First-principles data

| Crystal | Symmetry | Case | Theory | tin isomer shift referenced to SnO2 or CaSnO3 [mm/s] | tin quadrupole splitting Δ [mm/s] | Electric field gradient (EFG) V_zz at tin nuclei [×10²¹ V/m²] | Asymmetry parameter η of the Sn EFG tensor |
|---|---|---|---|---|---|---|---|
| TbNiSn | Pnma, no. 62 | Mössbauer hyperfine parameters of 119Sn | DFT (r2SCAN) | 1.66 | -0.81 | 9.70 | 0.09 |